Simulation summary

Ge–Ge bond scission in the Ge model cluster Ge(OH)3–GeH3 by F⁻(aq), 3 additional explicit water molecules, 1 M etchant, associative mechanism by ωB97M-V/SMD//B3LYP-D4 (remark: this method missed its lab check) → electronic energy of the product complex relative to the separated reactants -53.3 kJ/mol
a 6-atom Ag cluster on bare MgO(100), lowest form found, unreacted with the surface by rev-vdW-DF2 (remark: the same calculation in r2SCAN+rVV10 missed its lab check) → binding energy per atom against isolated adatoms (positive if bound) 1.16 eV, energy to detach one atom as an isolated adatom 1.91 eV, energy per atom relative to the bulk metal 1.04 eV, binding energy per atom against free atoms (positive if bound) 1.73 eV, energy to split into adsorbed clusters of 4 and 2 atoms 1.56 eV, energy to split into adsorbed clusters of 3 and 3 atoms 2.45 eV
β-Si3N4(0001), surface coverage 6.0 NH2 nm⁻² and 6.0 NH nm⁻², reaction N-H* + ZrCp(NMe2)3 → N-Zr(C5H5)(NMe2)2* + HNMe2 (first ligand exchange), slab model with a 1.50 nm² lateral cell by ωB97M-V//r2SCAN+rVV10 (remark: not checked against measurements; includes a rearrangement after desorption) → desorption energy of the gaseous product -0.26 eV
4H-silicon carbide, Ag substitutional on C (Ag_C), 4H structure, h site of the C sublattice, defect charge +3, 1 × 10^20 defects per cm³, scattering by free carriers omitted by HSE06 (partly with r2SCAN force constants) + T-matrix and Boltzmann transport (remark: the same calculation in r2SCAN missed its lab check on dopants that give free carriers; the defect's scattering is probably a little low; from a small supercell, whose images affect the defect strongly) → lattice thermal conductivity at 300 K (perpendicular to c) 154 W/(m K), lattice thermal conductivity at 300 K (along c) 144 W/(m K)